Simulation summary

formula & space group & case & theory & remark & result \\
\hline
In$_{3}$AlAs$_{4}$ & P$\bar{4}$3m & Zr$_\text{In}$, alloy with an ordered atomic arrangement & DD-RSH-CAM + a hydrogenic model with r2SCAN's band mass & spin-orbit coupling matters here, and is left out; less sure for a partly filled d or f shell; this method missed its lab check & donor level (+/0) above E$_{v}$ 1.15 eV; donor level (+/0) below E$_{c}$ 0.00 eV \\
amorphous InGaZnO4 & - & In atom (bonded to 5 O and 1 H; to 6 O without the defect; 2.16 Å from the defect) at an O vacancy holding one H (charge +1; as H on metal; the missing O was bonded to 1 In, 1 Ga and 1 Zn; nearest metals Zn at 1.9 Å, Ga at 2.0 Å, In at 2.2 Å, Ga at 2.6 Å and Ga at 2.9 Å) & r2SCAN & such values missed their lab check, which had only other elements; a learned potential made the glass & ¹¹⁵In quadrupolar coupling constant C_Q 300 MHz; asymmetry parameter of the nuclear quadrupole interaction 0.78 \\
the gas-phase dissociation AlH2(nBu) → AlH2 + nBu & - & - & CCSD(T)//ωB97X-D3(BJ) & not checked against measurements & bond dissociation energy (BDE) at 0 K 3.33 eV \\
α-cristobalite SiO$_{2}$(101) slab with single (Q3) silanols at a coverage of 4.9 nm⁻² & - & N atom (in C8H26N4Zr; bonded to H, 2 C and Zr; donating an H bond to O) of reacted Zr(NMe2)4 (turned into C8H26N4Zr (with H2 from the slab, on O)), θ = 0.61 nm⁻² & r2SCAN ΔSCF on r2SCAN+rVV10 geometries & not checked against measurements; other products may be lower & N 1s core-electron binding energy shift (ΔCEBE) from N attached to 2 C and one Zr in gaseous Zr(N(CH3)2)4 1.78 eV; initial-state contribution to the N 1s core-level shift relative to N bonded to 2 C and Zr in gas-phase Zr(NMe2)4 1.93 eV; final-state (screening) part of the N 1s shift (relative to N bonded to 2 C and Zr in gaseous Zr(NMe2)4) -0.15 eV \\
bare (110) face of tungsten & - & tricarbonyl(cycloheptatriene)molybdenum adsorbed on a full inhibitor layer of bis(dimethylamino)dimethylsilane (bound by SiMe2(NMe2)2 → SiC4H12N* + C2H6N*; 1.3 per nm²), less one molecule per cell,, A = 1.48 nm², P = 10 Pa & transition-state theory on rev-vdW-DF2//r2SCAN+rVV10 & not checked against measurements; the adsorbed molecule has taken so much charge that it has all but reacted; with estimated vibrations & log10(equilibrium coverage) of the molecularly adsorbed species at 250 °C, as a fraction of sites and with reactions neglected 0.0 \\
V_N near the interfaces of Si$_{3}$N$_{4}$ on polar-terminated Al$_{0.25}$Ga$_{0.75}$N & - & interface 2, Al$_{0.25}$Ga$_{0.75}$N (000$\bar{1}$) (N face)/amorphous Si$_{3}$N$_{4}$, d = 3.7 Å into the Si$_{3}$N$_{4}$, site bonded to 3 Si atoms & HISS & one site in one model; includes a wider rearrangement of the stack; the carrier is trapped on other atoms nearby; the defect moves or rebonds away from this site; not converged with the cell's size; the same calculation in HSE06 missed its lab check & (+3/0) charge transition level above the VBM of Al$_{0.25}$Ga$_{0.75}$N 2.02 eV \\
wurtzite AlN & - & (0001) film at -2% biaxial strain, single domain & r2SCAN+rVV10 & not checked against measurements & effective piezoelectric coefficient d$_{33}$,f of a clamped film along the film normal 2.65 pm/V \\
α-Al2O3 & R-3c & In on Al's site, charge +1, spin 1/2, about C1 symmetry, nucleus: Al with 6 O at 1.82 to 1.96 Å, 1.95 Å from the atom with the most spin & DD-PBE0 on HSE06 geometries & - & net unpaired spin inside the atomic Voronoi polyhedron -0.004 electrons \\
the reaction CH3CH2C* → CH3CHC* + H* on Mo(110) & - & - & optB88-vdW//rev-vdW-DF2 & not checked against measurements & reaction energy for separately adsorbed reactants and products -0.11 eV \\
Cu & Fm$\bar{3}$m & interstitial N paired with Zn substituting for Cu, separated by 1.99 Å, 4 host atoms adjacent to both, 5 Cu around N, 108-site supercell & r2SCAN & - & relaxation volume change ΔV$_{rel}$ on pairing 0.1 Å³; maximum host-atom displacement 0.14 angstrom; QTAIM atomic charge q(Zn) 0.46 e; d$_{min}$(Zn-Cu) 2.45 angstrom; off-center displacement of Zn 0.19 angstrom; QTAIM atomic charge q(N) -1.26 e \\
Co & Fm$\bar{3}$m & isolated [100] wire in vacuum, 0.48 nm in diameter,, 6-atom repeat unit & RPBE on rescaled PBEsol geometries & this method missed its lab check on elements' work functions & work function 3.79 eV \\
Ag3 cluster adsorbed on clean InP(110) & - & without surface reaction & r2SCAN+rVV10 & this method missed its lab check & energy of the heaped or upright form less the flat-lying form 1.41 eV \\
tetragonal rutile SnO$_{2}$ & - & N$_\text{O}$-V$_\text{O}$ associate, in the energetically most favorable arrangement on its migration route & HSE06 & a rival form or path lies close; not checked against measurements & lowest principal value of the defect elastic dipole, q = +1, Fermi energy at the valence-band maximum (expansion positive) -2.2 eV; intermediate principal component of the defect elastic dipole in charge state +1, Fermi energy at the valence-band maximum, positive for a defect that expands the host 6.8 eV; most positive principal value of the elastic dipole tensor for charge state +1, Fermi level pinned at the VBM (positive for an expansive defect) 9.2 eV \\
alpha-Si$_{3}$N$_{4}$ & - & Bi$_\text{Si}$, Wyckoff position 6c, coordinated by 4 N at an average distance of 1.74 Å & DD-RSH-CAM & - & nearest-neighbour Bi–N distance, charge state +1 1.99 angstrom; magnitude of the Bi displacement from its lattice site for defect charge +1 0.11 angstrom; nearest-neighbour Bi–N distance, charge state -1 2.16 angstrom; magnitude of the Bi displacement from its lattice site for defect charge -1 1.79 angstrom; nearest-neighbour Bi–N distance, charge state -3 2.21 angstrom; magnitude of the Bi displacement from its lattice site for defect charge -3 1.90 angstrom \\
H$_{2}$O(ads) → OH(ads) + H(ads) on NiAl(110) with mixed Al/Ni termination & - & - & rev-vdW-DF2 & this method missed its lab check & E$_{a}$ from the adsorbed reactant 0.56 eV; E$_{TS}$ relative to the gas-phase reactant 0.01 eV \\
the aqueous conversion of [Cu(C4H5O6)(H2O)5]⁺ (octahedral, doublet, ligand bound by 1 carboxyl O, protonated at alcohol O ×2 and carboxyl O) to [Cu(C4H5O6)(H2O)3]⁺ (octahedral, doublet, ligand bound by 2 alcohol OH and 1 carboxyl O, protonated at carboxyl O and coordinated alcohol O ×2) & - & balanced by liquid water; ligand, in any protonation state: L-tartrate & PBE0-D3(BJ)/SMD//B3LYP-D4 with no outer waters & not checked against measurements & ΔG⦵ at 25 °C 6.8 kJ mol⁻¹ \\